First-principles data

r2SCAN+rVV10 predicts that a ruthenium atom occupying an iron lattice site in Sr3CaFe4O12 (space group P4/mmm, no. 123) (1 in 8) has a DOS within ~0.4 eV of EF of 0.157 states/eV per atom, a near-EF spin polarization of 9.73 % and a largest atomic spin magnetic moment of 3.629 Bohr magnetons.

HSE06 gives an indium atom occupying a bismuth lattice site (11-fold site) in a sheet of CuBi (1 in 16) a DOS within ~0.4 eV of EF of 0.260 states/eV per atom.